We ran r²SCAN on Sc4Ag3Ga [P4/mmm] and found that its principal component of the electric field gradient at the gallium site is -2.23 ×10²¹ V/m², its quadrupole asymmetry parameter for gallium is 0.00, its abs(CQ) for Ga is 9.22 MHz and its position of the highest-frequency peak in the gallium NQR spectrum is 4.61 MHz.